First-principles data

monoclinic RbCuCoO2 (space group P21, no. 4) was studied in r2SCAN+U, where its magnetization M equals 0.00 μB per atom. Within DFT-r2SCAN, monoclinic Mg2V3S5 (space group C2/m, no. 12) is found to have a magnetization M of 0.00 μB per atom.